{"compound": "Ge(100)-2×1 surface saturated with H–Ge–Ge–SH dimers, all oriented the same way within a row", "system": "Cl atom (in Cl3Hf; bonded to Hf; Cl-Hf 2.38 Å; one of 2 alike) of the adsorbed product of the step S-H* + HfCl4 → S-HfCl3* + HCl, coverage 0.78 × 10¹⁴ cm⁻²", "method": "r2SCAN+rVV10", "remark": "the product may have lower forms", "perpendicular height above the outermost heavy atom of the adsorbate-free substrate [Å]": 0.7}
{"compound": "bare CoSi2(111), ending in a Si-Co-Si trilayer", "system": "Cl atom (bonded to W; Cl-W 2.36 Å) of intact adsorbed WCl5, coverage 0.91 per nm²", "method": "r2SCAN+rVV10", "remark": "may be in another magnetic state; at best metastable, as a reacted form is lower", "perpendicular height above the outermost heavy atom of the adsorbate-free substrate [Å]": 4.3}
{"compound": "OH-terminated m-HfO₂(1̄11) (terminal OH: 2.3 nm⁻², bridging OH: 2.3 nm⁻²)", "system": "C atom (in C5CrO5; bonded to O and Cr; C-O 1.14 Å, C-Cr 1.93 Å; one of 4 alike) of the adsorbed product of the step Cr(CO)6 → Cr(CO)5* + CO, coverage 0.76 × 10¹⁴ cm⁻²", "method": "r2SCAN+rVV10", "remark": "the product may have lower forms", "perpendicular height above the outermost heavy atom of the adsorbate-free substrate [Å]": 2.6}